Simulation summary

- yttrium silver tin selenide Y3Ag3SnSe8 (R-3m): r2SCAN+rVV10 4d orbital population per Ag atom (occupied states) 9.9, Ag 4d-band center vs. E_F (occupied states) -3.11 eV, 4d orbital population per Y atom (occupied states) 1.7, 5s orbital population per Sn atom (occupied states) 1.3, Sn 5s-band center vs. E_F (occupied states) -7.76 eV, 5p orbital population per Sn atom (occupied states) 2.0
- cesium mercury cadmium bromide Cs3Hg2CdBr9 (P-3m1): r2SCAN+rVV10 5p orbital population per Cs atom (occupied states) 6.0, Cs 5p-band center vs. E_F (occupied states) -6.96 eV, 5d orbital population per Hg atom (occupied states) 10, Hg 5d-band center vs. E_F (occupied states) -6.00 eV, 4d orbital population per Cd atom (occupied states) 10, Cd 4d-band center vs. E_F (occupied states) -7.72 eV
- La3Ir5Al6 intermetallic (Pmmn): DFT-r2SCAN 3p orbital population per Al atom (occupied states) 2.0, Al 3p-band center vs. E_F (occupied states) -3.59 eV
- La3PdZn2 intermetallic (P4/mmm): DFT-r2SCAN 3d orbital population per Zn atom (occupied states) 9.9, Zn 3d-band center vs. E_F (occupied states) -7.15 eV
- barium manganese titanium oxide Ba2MnTiO6 (Fm-3m): r2SCAN+U 5p orbital population per Ba atom (occupied states) 5.9, occupied Ba 5p band center relative to the valence band maximum -9.78 eV, 3d orbital population per Mn atom (occupied states) 4.8, occupied Mn 3d band center relative to the valence band maximum -4.01 eV, 3d orbital population per Ti atom (occupied states) 2.0, occupied Ti 3d band center relative to the valence band maximum -2.98 eV
- Ca2Au5Ga3 (Cmc21): DFT-r2SCAN 5d orbital population per Au atom (occupied states) 9.7, Au 5d-band center vs. E_F (occupied states) -4.88 eV, 4s orbital population per Ga atom (occupied states) 1.5, Ga 4s-band center vs. E_F (occupied states) -6.43 eV, 4p orbital population per Ga atom (occupied states) 2.6, Ga 4p-band center vs. E_F (occupied states) -3.28 eV
- Sn2TeS3 (C2/m): r2SCAN+rVV10 5s orbital population per Sn atom (occupied states) 1.2, occupied Sn 5s band center relative to the valence band maximum -7.79 eV, 5p orbital population per Sn atom (occupied states) 2.1, 5s orbital population per Te atom (occupied states) 1.8, occupied Te 5s band center relative to the valence band maximum -10.28 eV, 5p orbital population per Te atom (occupied states) 4.2
- Zr2Cr4Ge3C3 (C2/c): DFT-r2SCAN 4d orbital population per Zr atom (occupied states) 3.0, 3d orbital population per Cr atom (occupied states) 5.0, Cr 3d-band center vs. E_F (occupied states) -2.77 eV, 4s orbital population per Ge atom (occupied states) 1.4, Ge 4s-band center vs. E_F (occupied states) -9.29 eV, 4p orbital population per Ge atom (occupied states) 2.9